First-principles data

Formula, System, Functional, Remark, Result
non-crystalline SiO₂ with 4.1 surface OH groups per square nanometer, "reaction O-H* + MoO2Cl2 → O-MoO2Cl* + HCl at a full inhibitor layer of (dimethylamino)dimethyl(octyl)silane (bound by SiMe2(nOct)(NMe2) + H* → SiC10H23* + C2H7N; 2.8 per nm²), 1.45 nm² cell", r2SCAN+rVV10, not checked against measurements; one patch of a glass that a learned potential made; the slab has a lower form, "reaction energy to the adsorbed products, relative to the separated reactants 0.89 eV"
bare Cu(111), "reaction [C6H6N]* + Hf(MeCp)2Me2 → Me* + [C6H6N]Hf(MeCp)2Me (Hf(MeCp)2Me2 = dimethylbis(methylcyclopentadienyl)hafnium) at a full inhibitor layer of aniline (bound by aniline → C6H6N* + ½ H2; 5.4 per nm²), 1.48 nm² cell", rev-vdW-DF2//r2SCAN+rVV10, "not checked against measurements; a surface atom is drawn up, over an unknown barrier", "reaction energy to the adsorbed products, relative to the separated reactants 0.64 eV"
amorphous HfO₂ with no terminating surface groups, "reaction Ru(PhEt)(Et-chd) → Ru(PhEt)* + Et-chd (Ru(PhEt)(Et-chd) = (1-ethyl-1,4-cyclohexadiene)(ethylbenzene)ruthenium), 1.19 nm² cell", optB88-vdW//r2SCAN+rVV10, not checked against measurements; one patch of a glass that a learned potential made, "reaction energy to the adsorbed products, relative to the separated reactants -1.54 eV; net reaction energy with reactants and products at infinite separation -0.48 eV; desorption energy of the gaseous by-product 1.07 eV"
"Si(110), with one H on each top Si atom", "reaction RuCp2 → Ru(C5H5)* + C5H5* (opening one of the surface's Si-Si bonds; RuCp2 = bis(cyclopentadienyl)ruthenium), 1.25 nm² cell", HSE06-D3(BJ)//r2SCAN+rVV10, not checked against measurements; the product isn't quite the equation's, "reaction energy to the adsorbed products, relative to the separated reactants 0.72 eV"